Simulation summary

[DFT (PBEsol)] AgSbH₅F [I4mm] (remark: doubtful: the cell and its end members may not have kept one structure): E_mix (ref. AgSbF₆ and AgSbH₆, both Fm3̄m) = -1.121 meV per atom
[SevenNet-0 (machine-learned potential)] AgSbHF₅ [I4mm] (remark: doubtful: the cell and its end members may not have kept one structure): E_mix (ref. AgSbF₆ and AgSbH₆, both Fm3̄m) = 21.13 meV per atom